DFT results

Task: estimate the hybrid DFT (HSE06) result for MgNa2SiSe4 (space group I-42m) (on the lattice of MgAg2SiSe4).
Answer: computed band gap Eg 2.9 eV

Q: What does hybrid DFT (HSE06) give for Zn2GeSe4 (space group No. 121)?
A: The computed band gap Eg is 2.5 eV.

Task: estimate the HSE12 result for InNbTa2 (space group No. 123) (fixed Zr2NbIn cell).
Answer: computed band gap Eg 0.0 eV

Task: estimate the DD-r²SCANH result for HgMg3S4 (space group No. 215) (-0.75% strain applied along the [001] axis).
Answer: computed band gap Eg 3.5 eV

Task: estimate the r²SCAN+rVV10 result for ZnMgGe (space group No. 216).
Answer: computed band gap Eg 0.0 eV

Task: estimate the hybrid DFT (HSE06) result for MoCdN2 (space group No. 186).
Answer: computed band gap Eg 0.0 eV

Task: estimate the hybrid DFT (HSE06) result for AlIn2N3 (space group No. 164).
Answer: computed band gap Eg 2.2 eV

Q: What does hybrid DFT (HSE06) give for MnCaBr6 (space group No. 5)?
A: The computed band gap Eg is 1.0 eV.

Task: estimate the hybrid DFT (HSE06) result for AlIn2P2As (space group No. 8).
Answer: computed band gap Eg 1.6 eV

Task: estimate the TASK result for Al2PSb (space group R3m).
Answer: computed band gap Eg 1.2 eV

Q: What does rVV10 give for VMgCaI6 (space group No. 149) (+2% equibiaxial strain in (0001))?
A: The computed band gap Eg is 1.4 eV.

Task: estimate the DFT (PBEsol) result for AlLiSiO4 (space group No. 82).
Answer: computed band gap Eg 5.2 eV